Computed values

AlGaSc2Te6 (Pmn2_1)
functional: r²SCAN, intrinsic part, bands filled at 300 K
σSH (r2SCAN): 3 ħ/e S/cm
r²SCAN intrinsic SHC for a spin current polarized along its flow direction: 1 ħ/e S/cm